amorphous SiO2 surface with an OH density of 4.1 nm⁻², reaction [C2H3O2]* + Mo(cht)(CO)3 → [C2H3O2]Mo(cht)(CO)2* + CO (Mo(cht)(CO)3 = tricarbonyl(cycloheptatriene)molybdenum) at a full inhibitor layer of acetic acid (bound by AcOH + OH* → C2H3O2* + H2O; 3.4 per nm²), 1.45 nm² cell, gas at 10 Pa by transition-state theory on r2SCAN+rVV10 (remark: not checked against measurements; an unconfirmed saddle; one patch of a glass that a learned potential made; the slab has a lower form; with estimated vibrations) → Arrhenius activation energy of the reaction from the adsorbed state (250 °C) 1.53 eV, log10 of the prefactor of the reaction from the adsorbed state in s⁻¹ (250 °C) 13.2, log10 of the rate constant of the reaction from the adsorbed state in s⁻¹ (250 °C) -1.5, log10 of the reverse rate constant in s⁻¹ (250 °C) 8.6, log10 of the reaction probability per collision (250 °C) -13.3
β-Si3N4(0001) surface terminated with 6.0 OH nm⁻² and 6.0 NH nm⁻², reaction Ru(dmbd)(CO)3 → Ru(dmbd)(CO)2* + CO (Ru(dmbd)(CO)3 = tricarbonyl(2,3-dimethylbutadiene)ruthenium), 1.50 nm² cell, gas at 10 Pa by transition-state theory on ωB97M-V//r2SCAN+rVV10 (remark: r2SCAN+rVV10 missed its lab check on sticking probabilities; the slab has a lower form; with estimated vibrations) → Arrhenius activation energy of the reaction from the adsorbed state (250 °C) 1.44 eV, log10 of the rate constant of the reaction from the adsorbed state in s⁻¹ (250 °C) -0.4, log10 of the reverse rate constant in s⁻¹ (250 °C) 8.9, log10 of the reaction probability per collision (250 °C) -13.0